Simulation summary

Al on the Ni sublattice at the Σ3 (111)[1-10] symmetric tilt GB of CaF2-type NiSi2, solute at its minimum-energy site, area per solute 0.88 nm² / r2SCAN / minimum Al-Ni distance from the solute: 2.43 Å / minimum Al-Si distance from the solute: 2.50 Å / q_Bader of the Al solute: 1.90 e / Voronoi volume V_V of solute Al: 17.3 Å3